Calculated properties

r2SCAN on r2SCAN+rVV10 geometries gives a surface O atom (bonded to H and Si, and to Hf of the adsorbate; level with the adsorbate-free surface's top heavy atom) beside the adsorbed product of the step O-HfCl3* + MeNH2 → O-HfCl2(NHMe)* + HCl (earlier: HfCl4 binds at O-H and loses Cl as HCl) on α-cristobalite SiO2(101) with 4.9 single silanols per nm² (coverage 0.61 per nm²) (remark: the product may have lower forms) a Bader charge on O in the ground state of -1.45 e and a net Bader charge of the core-ionized oxygen atom, core-hole charge included of -1.04 e.